DFT results

With RPBE//r2SCAN+rVV10, we obtain for the ligand transfer F* + GeCl4 → Cl* + GeFCl3, which hands Cl to a top In atom (originally bonded to 6 F) on InF3(01-12) slab (in-plane supercell area: 1.17 nm2) (remark: not checked against measurements) an energy of the most strongly bound state found (relative to the separated reactants) of 0.12 eV and a reaction energy (from the most strongly bound state found to the separated products) of -0.24 eV. With ωB97M-V//r2SCAN+rVV10, we obtain for the ligand transfer F* + AlCl2(CH3) → Cl* + AlFCl(CH3), which hands Cl to a top Zn atom (originally bonded to 5 F) on ZnF2(110) (1.65 nm² cell) (remark: not checked against measurements) an energy of the most strongly bound state found (relative to the separated reactants) of -3.29 eV and a reaction energy (from the most strongly bound state found to the separated products) of 2.76 eV. With rev-vdW-DF2//r2SCAN+rVV10, we obtain for the ligand transfer F* + SiHCl(CH3)2 → Cl* + SiHF(CH3)2, which hands Cl to a top Cd atom (originally bonded to 7 F) on CdF2(111) (1.50 nm² cell) (remark: not checked against measurements) an energy of the most strongly bound state found (relative to the separated reactants) of -1.50 eV and a reaction energy (from the most strongly bound state found to the separated products) of 0.40 eV. Calculations on the ligand transfer F* + BBr3 → Br* + BFBr2, which hands Br to a top Al atom (originally bonded to 5 F) on surface site with coordination number 5 on α-AlF3(01-12) (in-plane supercell area: 1.92 nm2) with HSE06-D3(BJ)//r2SCAN+rVV10 (remark: not checked against measurements) yield an energy of the most strongly bound state found (relative to the separated reactants) of -1.57 eV. Calculations on the ligand transfer F* + SiCl(CH3)3 → Cl* + SiF(CH3)3, which hands Cl to a top Sc atom (originally bonded to 5 F) on ScF3(100) at its fivefold site (1.62 nm² cell) with HSE06-D3(BJ)//r2SCAN+rVV10 (remark: not checked against measurements) yield an energy of the most strongly bound state found (relative to the separated reactants) of -1.66 eV and a reaction energy (from the most strongly bound state found to the separated products) of 1.40 eV. With r2SCAN+rVV10, we obtain for the ligand transfer F* + SiHCl(CH3)2 → Cl* + SiHF(CH3)2, which hands Cl to a top Ga atom (originally bonded to 3 F and 2 O) on surface-fluorinated β-Ga2O3(010), 11.6 F nm⁻² (in-plane supercell area: 1.37 nm2) (remark: not checked against measurements; the surface is metastable, as it has a lower form) an energy of the most strongly bound state found (relative to the separated reactants) of -1.93 eV. With r2SCAN+rVV10, we obtain for the ligand transfer F* + SiCl3(CH3) → Cl* + SiFCl2(CH3), which hands Cl to a top Ga atom (originally bonded to 5 F) on (01-12) GaF3 at the fivefold site (in-plane supercell area: 2.01 nm2) (remark: not checked against measurements) an energy of the most strongly bound state found (relative to the separated reactants) of -1.63 eV. With r2SCAN+rVV10, we obtain for the ligand transfer F* + Ga(CH3)3 → CH3* + GaF(CH3)2, which hands CH3 to a top Hf atom (originally bonded to 5 F and 1 O) on amorphous HfO2 with 6.7 F per nm² (1.19 nm² cell) (remark: not checked against measurements; one patch of a glass that a learned potential made; the surface is metastable, as it has a lower form) an energy of the most strongly bound state found (relative to the separated reactants) of -1.32 eV and a reaction energy (from the most strongly bound state found to the separated products) of 2.25 eV.